[LAK on r²SCAN geometries] amorphous Ga-Zn mixed oxide with a molar Ga-to-Zn ratio of 1:1, O atom (bonded to 2 Ga and 1 Zn; to 3 Ga without the defect; 2.01 Å from the defect) at an O vacancy (charge +2; the missing O was bonded to 1 Ga and 3 Zn; nearest metals Ga at 2.1 Å, Zn at 2.7 Å, Zn at 2.8 Å, Zn at 2.9 Å and Ga at 3.2 Å) (remark: such values missed their lab check; a learned potential made the glass; includes a lasting rearrangement of the glass): ¹⁷O NMR quadrupolar coupling parameter C_Q = 5.34 MHz
[r2SCAN meta-GGA] amorphous In-Ga-Zn oxide (In:Ga:Zn = 1:3:6), O atom (bonded to 2 Ga and 2 Zn; 3.36 Å from the defect) at an O vacancy (charge +2; the missing O was bonded to 1 Ga and 3 Zn; nearest metals Zn at 2.0 Å, Zn at 2.0 Å, Ga at 2.2 Å, Zn at 2.8 Å and Ga at 3.0 Å) (remark: not checked against measurements; a learned potential made the glass; includes a lasting rearrangement of the glass; without the cell's charged background, about 0.2 eV higher per unit of positive charge; with the core hole its sign may differ): initial-state ΔBE(O 1s) vs. the O mean in the defect-free film = 0.85 eV, initial-state oxygen 1s core-electron binding energy minus that of the same atom without the defect = 0.01 eV
[r²SCAN molecular dynamics] MoS₂ (molybdenum sulfide), lattice Mo atom given an initial recoil energy, 2H polytype, bonded to 6 S, 150-atom cell at 0 K, at r2SCAN+rVV10's lattice, kicked along [0.69 0.31 -1 -0.51], 31° from pointing at a bonded neighbour, on a line that passes 1.2 Å from the S atom 2.1 Å ahead: largest single-atom E_kin excluding the struck atom, following a recoil of 24.8 eV = 6.7 eV
[r2SCAN meta-GGA] near-interface H interstitial in Si₃N₄/Si(111), 3.1 Å into the amorphous Si3N4 from interface 2, bonded to 2 Si at charge +1, bonded to 1 Si at charge -1 (remark: one site in one model; a metastable level in HSE06; the H stays a proton, with its electrons on the stack's own atoms; not converged with the cell's size; its depth differs with its charge; the same calculation in HSE06 missed its lab check): 0/-1 trap level above the silicon valence band edge = 0.62 eV
[r²SCAN on HSE06 geometries] 4H-SiC, Be_{Si}-B_{Si} pair, 4H polytype, charge 0, spin 1/2, on the hexagonal site of Si and the hexagonal site of Si, about C1 symmetry, nucleus: C with 1 Be at 1.82 Å and 3 Si at 1.86 to 1.87 Å, with the most spin (remark: the cell is far too small for this state): N↑ − N↓ in the atom's Voronoi cell = 0.073 electrons
[r2SCAN meta-GGA] L10 TiAl(101) / 7.2 O atoms per nm² / L10 TiAl(101) junction, listed from the bottom up, close-packed rows parallel, the two leads aligned (remark: an idealized interface): mean net Bader charge on interlayer O = -1.61 e, minimum O-Al distance = 1.84 Å, minimum O-Ti distance = 2.02 Å
[optB86b-vdW on r²SCAN geometries] hexagonal Ta₂AlC (tantalum aluminum carbide) (P6₃/mmc), diffusion of interstitial Li (remark: not checked against measurements): migration energy in the (001) plane = 0.62 eV, upper bound on the migration barrier for three-dimensional diffusion = 5.12 eV, solution energy at the highest saddle point, relative to bulk Li = 2.16 eV
[PBE0-D3(BJ)//ωB97X-D3(BJ)] gas-phase dissociative electron attachment e⁻ + In(OH)(Me-amd)2 → In(OH)(Me-amd)⁻ + Me-amd, Me-amd: N,N'-dimethylacetamidinato (remark: not checked against measurements): thermochemical threshold at 0 K = 1.46 eV
[RPBE//r²SCAN+rVV10] bare Ag(111), etch step CCl4(g) → CCl3 (on 1 Ag) + Cl (on 3 Ag) (CCl4 breaking its C-Cl bond), 1.15 nm² cell (remark: not checked against measurements): reaction barrier with respect to the adsorbed reactant = 0.32 eV, ETS relative to the separated reactants = 0.73 eV, transition-state energy relative to the final state, ETS − EFS = 0.80 eV, effective activation energy Ea,eff (largest uphill climb from any state to a later one) = 0.73 eV
[RPBE//r²SCAN+rVV10] α-cristobalite SiO₂(101) surface with 4.9 single silanol groups/nm², reaction In-O-H* + AlMe3 → In-O-AlMe2* + CH4 (next cycle's ligand exchange; following O-H* + InMe3 → O-InMe2* + CH4 and then O-InMe2* + H2O → O-InMe(OH)* + CH4 and then O-InMe(OH)* + H2O → O-In(OH)2* + CH4; the grafted In is bonded to one O and one OH of the surface), 1.63 nm² cell (remark: not checked against measurements; the starting surface has a lower form): E(pre-reaction complex) − E(surface) − E(gas-phase reactant) = -1.04 eV, ΔE_rxn (separated reactants → separated products) = -1.62 eV, pre-desorption reaction energy E_rxn (vs. separated reactants) = -1.54 eV, desorption energy of the gas-phase product = -0.09 eV
[G0W0 from r²SCAN + r²SCAN+rVV10 relaxation energies] cristobalite-like GeSe2 (I-42d), Pd on Ge's site (remark: less sure for a partly filled d or f shell; not converged with the cell's size; not checked against measurements): (1+/0) thermodynamic transition level above the valence band edge = 0.36 eV, (0/1-) thermodynamic transition level above the valence band edge = 0.99 eV, (1-/2-) thermodynamic transition level above the valence band edge = 1.82 eV
[rev-vdW-DF2//r²SCAN+rVV10] otherwise clean GaSb(110), reaction CH3* + H* → CH4(g) (recombinative desorption) at two top atoms that face each other across a trough (Ga-CH3 and Sb-H), 1.58 nm² cell (remark: not checked against measurements): energy change of reaction, final state = separated products = -0.81 eV, ΔE_rxn (adsorbed products, before desorption) = -0.95 eV, desorption energy of the gaseous product = 0.14 eV